First-principles data

SiF<sub>3</sub>CH<sub>3</sub>* → CH<sub>3</sub>* + SiF<sub>3</sub>* on the Mo/Si-terminated tetragonal MoSi<sub>2</sub>(110) surface was studied in optB88-vdW//rev-vdW-DF2 (remark: not checked against measurements), where its reaction energy for separately adsorbed reactants and products equals -0.16 eV.
Interstitial H in NiSi2 (space group Fm-3m) (another low site, H next to 1 Ni, 1.57 Å from the nearest ideal Ni site) was studied in DFT-r2SCAN, where its energy quantum of the softest of the three localised hydrogen vibrations with the host held fixed equals 40 meV, its second-lowest of the three local vibrational mode energies of H (host atoms fixed) equals 40 meV and its highest H vibrational frequency ħω in the rigid-lattice approximation equals 232 meV.
Within r²SCAN+rVV10, the reaction Zn-O + CH3OH → Zn-OCH3 + H-O of one molecule with one Zn-O bond in amorphous-phase Zn<sub>2</sub>SiO<sub>4</sub> (at a typical 1.97 Å Zn–O bond (attacked Zn with CN = 4 to O, leaving O bound to 1 Si + 2 Zn, angles 117° and 130° to the bond), at the saddle point) (remark: a learned potential made the glass; other bonds change too; leaves out any barrier to the bond's final parting) is found to have a net atomic charge on the attacked Zn (Bader) of 1.32 e, a Bader charge on the leaving O atom of -1.45 e, a Bader charge on the O atom of the molecule of -1.21 e and a net Bader charge on the transferring H of 0.67 e.
Within HSE06 on r²SCAN geometries, a Ga atom (bonded to 4 O at 1.83 to 1.91 Å) in indium gallium oxide (amorphous, 1 In per 5 Ga) (quenched structure 4, no defects) (remark: such values missed their lab check; a learned potential made the glass) is found to have a nuclear quadrupole coupling constant C_Q of ⁷¹Ga of -19.2 MHz.
Within HSE06 on r²SCAN geometries, a Ga atom (bonded to 4 O; 2.65 Å from the defect) at an O vacancy with one H 3.0 Å away (charge -1; as H on metal; the missing O was bonded to 3 Ga; the metals nearest to the vacant site are Ga at 1.0 Å, Ga at 1.8 Å, Ga at 2.5 Å, Ga at 3.0 Å and Ga at 3.2 Å) in Ga<sub>2</sub>O<sub>3</sub> with an amorphous structure (remark: such values missed their lab check; a learned potential made the glass; metals trap two of the electrons; includes a lasting rearrangement of the glass) is found to have a nuclear quadrupole coupling constant C_Q of ⁷¹Ga of 38.7 MHz.
Within DFT-r2SCAN, ZrO<sub>2</sub> in space group Pca2₁ (No. 29) ((011) film, in-plane biaxial strain +2%, best (lowest) unconstrained path found for reversing P in 32 f.u.) (remark: not checked against measurements) is found to have a transition-state energy for polarization switching, relative to the initial polar state of 25.8 meV per formula unit.
Within DFT-HSE06, N-site Pb substitutional in a freestanding hexagonal BN sheet is found to have a stable defect charge q (E<sub>F</sub> = midgap) of 0.00 e, a most positive stable charge state of 1 e and a lowest accessible stable charge state q of -1 e.
Within binary-encounter-Bethe (BEB) theory on Hartree-Fock orbitals with an ωB97M-V threshold, gaseous VO(OEt)3 (name: triethoxooxovanadium) (remark: not checked against measurements) is found to have a maximum total EI cross section of 23.7 Å² and an electron energy at the ionization cross section maximum of 87 eV.
Within DFT-HSE06, Ca<sub>Al</sub>-Mg<sub>Al</sub> in alpha-Al<sub>2</sub>O<sub>3</sub> (space group R-3c) (charge -1, spin 1/2, about C1 symmetry, nucleus: Mg with 6 O at 1.91 to 2.21 Å, part of the defect, 1.99 Å from the atom with the most spin) (remark: the isotropic part lacks core polarization) is found to have a ²⁵Mg A-tensor eigenvalue closest to zero of 3.30 MHz, a ²⁵Mg A-tensor eigenvalue ranked second by absolute value of 3.55 MHz and a magnesium-25 hyperfine interaction along the principal axis of strongest coupling of 3.88 MHz.
Within r²SCAN+rVV10, a neutral P atom on As's site in clean GaAs(110) surface under +3.0% in-plane strain (slab model with a 1.44 nm² lateral cell) is found to have a bond-averaged d(P–host) for P in the surface atomic layer of 2.36 angstrom, an average P–host bond length for P in the second atomic layer of 2.41 angstrom, a mean P–host bond length d<sub>avg</sub> at a site in the third atomic layer of 2.42 angstrom, a mean host–P bond length, layer 4 of 2.42 angstrom and an average bond length between a P atom in the sixth atomic layer and its host neighbors of 2.42 angstrom.
One I atom captured by the Al monovacancy in AlNi<sub>3</sub> (space group Pm-3m) was studied in RPBE on rescaled r²SCAN geometries (remark: not checked against measurements; run without spin, though r2SCAN would give the crystal moments; the lowest interstitial has a host atom off its site, which may take a high barrier to reach; in the undisturbed crystal it would dissolve less, bind to vacancies much more strongly and perhaps move faster; the small cell strains the interstitial, raising its energy), where its log10 of the vacancy-to-host-atom ratio at which half of the iodine is trapped at 100 °C equals -76.7, its log10 of the vacancy-to-host-atom ratio at which half of the iodine is trapped at 400 °C equals -41.9 and its log10 of the vacancy-to-host-atom ratio at which half of the iodine is trapped at 800 °C equals -25.8.
Within DFT-r2SCAN, PtAl2 (space group Fm-3m) (fluorite-type structure, in uniaxial strain normal to (110), lateral lattice held) (remark: not checked against measurements; approximate; only a few wavevectors were tested) is found to have a Cauchy stress at the first lattice instability (soft-phonon type) of 23.8 GPa and a critical engineering tensile strain ε<sub>c</sub> for the first lattice instability of 16.2 %.
Within DFT-HSE06, the Rh<sub>Zn</sub> defect in MgSe<sub>4</sub>Zn<sub>3</sub> (space group P-43m) (alloy with an ordered atomic arrangement) is found to have a zero-phonon line energy E<sub>ZPL</sub> for capture of a hole by the defect with charge -1 of 2.07 eV, a reorganization energy for hole capture by the q = -1 defect of 0.37 eV, a mean energy of the phonons coupled to hole capture by a centre of charge -1 of 20 meV, a lower-bound Huang-Rhys factor for capture of a hole by the defect with charge -1 of 18.3, a classical nonradiative hole-trapping barrier (defect charge -1 before capture) of 1.96 eV and a PL band maximum ħω_max for radiative capture of a VBM hole in charge state -1 of 1.70 eV.
Within r²SCAN+rVV10, the reaction Zn-O + H2O → Zn-OH + H-O of one molecule with one Zn-O bond in amorphous-phase ZnSnO<sub>3</sub> (saddle point, typical Zn–O bond of 1.99 Å (attacked Zn: 4 O, leaving O: 4 Zn at 90°, 109°, 113° to the bond)) (remark: a learned potential made the glass; other bonds change too) is found to have a d(Zn–O) between the attacked and leaving atoms of 2.67 angstrom, a d(Zn–O) between the attacked atom and the O from the molecule of 2.72 angstrom, a r(O_mol···H_transferred) of 1.36 angstrom and an O(leaving)–H(transferred) distance of 1.08 angstrom.
a single In adatom on bare β-Mo2N(001) was studied in RPBE (remark: the same calculation in r2SCAN+rVV10 missed its lab check on metal adatoms), where its adatom adsorption energy E<sub>ads</sub> (gas-phase atom as zero, negative if bound) equals -2.184 eV.
Within binary-encounter-Bethe (BEB) theory on Hartree-Fock orbitals with an ωB97M-V threshold, gaseous Si(SiH3)F3 (name: trifluoro(silyl)silane) (remark: this method missed its lab check) is found to have a maximum total EI cross section of 8.60 Å².
Within rev-vdW-DF2, SiHCl2 adsorbed on Ni-terminated δ-Ni2Si(100) (axes b < a < c) precovered with 22.9 Ni per nm² (1.05 nm² cell) is found to have a net charge of the adsorbed species by Bader analysis of -0.11 e, a change in work function due to adsorption of 0.15 eV and a highest harmonic vibrational frequency of the adsorbate of 1643 1/cm.
Within optB88-vdW on rev-vdW-DF2 geometries, an ordered monolayer of the amine C18H39N (R-NH2 → RNH2*, R = octadecyl) on clean Rh(111) (grafting density 5.36 molecules/nm², 1 per simulation cell) (remark: not checked against measurements; noisy by about 0.05 eV) is found to have a φ (uncoated substrate) of 5.47 eV.
H-MoTe<sub>2</sub> (one layer) over a polar α-In<sub>2</sub>Se<sub>3</sub>-prototype Ga<sub>2</sub>Te<sub>3</sub> monolayer (2×2 on √3×√3 cells, rotated by 30°, the polar layer strained to fit, the polar layer's dipole away from H-MoTe2, which lies on its sixfold side) was studied in rev-vdW-DF2 (remark: not checked against measurements; rough, as the gap is nearly or fully closed), where its valence band offset (H-MoTe2's edge minus the polar layer's) equals -0.080 eV, its valence band edge of H-MoTe2 relative to the vacuum below the polar layer equals -4.505 eV, its conduction band offset (H-MoTe2's edge minus the polar layer's) equals 1.048 eV and its conduction band edge of H-MoTe2 relative to the vacuum below the polar layer equals -3.340 eV.
Within r²SCAN+rVV10, the band of the Hf-O stretch of OH bonded to Hf (mixed with the motion of the slab's own bonds; one mode per cell) at the reacting site after the step O-HfBr3* + H2O → O-HfBr2(OH)* + HBr (earlier: HfBr4 binds at O-H and loses Br as HBr) on α-cristobalite SiO<sub>2</sub>(101) with a single-silanol density of 4.9 nm⁻² (computational cell 1.6 nm² in area) (remark: not checked against measurements; the product may have lower forms; less sure, as it couples to atoms that were held) is found to have an out-of-plane IR intensity per cell of 3.8 km/mol.
the gas-phase oxidative addition Ru(CH2CHCH2)2 + Si2H6 → Ru(CH2CHCH2)2(SiH3)2 was studied in ωB97X-D3(BJ), where its net charge on the Ru atom in reactant 1 by Hirshfeld partitioning equals 0.36 e, its silicon-silicon internuclear separation in the reacting bond of the second reactant equals 2.33 angstrom, its Si–Si Mayer BO (reacting bond of reactant 2) equals 0.95 and its second reactant's Hirshfeld charge on the reaction-site silicon atom equals 0.2 e.
Int2 (InCl<sub>2</sub>(H<sub>2</sub>O)-NHIn(OH)<sub>2</sub>(H<sub>2</sub>O) + H<sub>3</sub>PO<sub>4</sub>, In–N cleavage, InN cluster model, aq.) (3 further explicit waters, etchant at 1 mol/L, a path on which the metal first binds the new group; at this point: with the bond whole and a new group other than water on the metal) was studied in ωB97M-V/SMD//B3LYP-D4, where its Wiberg bond order (WBO) of the indium–nitrogen bond to the leaving group equals 0.41, its IAO net charge q(In) of the central atom equals 1.28 e and its charge of the departing N atom in the intrinsic atomic orbital basis equals -0.99 e.
SiGe etching by aqueous OH⁻ plus N(CH<sub>3</sub>)<sub>4</sub>⁺ (cluster Ge(OH)<sub>3</sub>-SiH<sub>3</sub>, Ge-Si bond broken) (3 more waters included explicitly, 1 mol dm⁻³ etchant with its components already associated, proceeds associatively) was studied in PBE0-D3(BJ)/SMD//B3LYP-D4 (remark: this method missed its lab check; ωB97M-V's barriers for Ge and SiGe are far above those from measured etch rates), where its free energy of activation ΔG<sub>act</sub> (25 °C, max. rise from reactants or any prior minimum) equals 82.6 kJ/mol and its base-10 logarithm of the per-bond Eyring rate in s⁻¹ at 25 °C and a pre-associated etchant concentration of 1 mol L⁻¹ equals -1.7.
An O atom (bonded to 1 In and 2 Ga; 2.87 Å from the defect) at an O vacancy holding one H (charge -1; as H on metal; the missing O was bonded to 1 In, 2 Ga and 1 Zn; nearest metals Zn at 2.1 Å, In at 2.2 Å, Ga at 2.2 Å, Ga at 2.8 Å and Zn at 3.1 Å) in amorphous In-Ga-Zn-O (In:Ga:Zn = 1:4:1) was studied in DFT-r2SCAN (remark: not checked against measurements; a learned potential made the glass; it may ionize in a larger cell; metals trap two of the electrons, and in HSE06 such forms are almost never as stable as charge +1; without the cell's charged background, about 0.2 eV higher per unit of positive charge; with the core hole its sign may differ), where its initial-state oxygen 1s core-electron binding energy minus its mean value in the film without defects equals -0.25 eV and its initial-state O 1s core-level shift (CLS) from the same atom's binding energy in the pristine structure equals 0.17 eV.